First-principles data

Calculations on MgZn2BeTe4 [I-42m] with HSEsol yield a formation energy of -0.7 eV per atom. Calculations on HfRhAu [P4/nmm] with DFT (r2SCAN) yield a formation energy of -0.7 eV per atom. Calculations on tetradymite-type Hf2PTe2 [R-3m] with r²SCAN+rVV10 yield a formation energy of -1.2 eV per atom. With DFT (r2SCAN), we obtain for LaCoBeSi2 [I-4m2] a formation energy of -0.5 eV per atom. Calculations on AsF5 [P63/mmc] with rev-vdW-DF2 yield a formation energy of -2.1 eV per atom. With r²SCAN+U, we obtain for Cd2VO4 [P42/ncm] a formation energy of -1.8 eV per atom. With r²SCAN+rVV10, we obtain for Tl2PdBr5Cl [I4mm] a formation energy of -0.7 eV per atom. With r²SCAN+U, we obtain for NaFe2F6 [P1] a formation energy of -2.7 eV per atom. Calculations on Ni5Ge2B [I4/mcm] with DFT-PBE yield a formation energy of -0.3 eV per atom. With DFT (r2SCAN), we obtain for SrPt2Zn2 [I4/mmm] (ISPIN = 1) a formation energy of -0.7 eV per atom. With DFT (r2SCAN), we obtain for LiTi2In [I4/mmm] a formation energy of -0.1 eV per atom. With r²SCAN+rVV10, we obtain for VNCl [Pmmn] a formation energy of -1.3 eV per atom.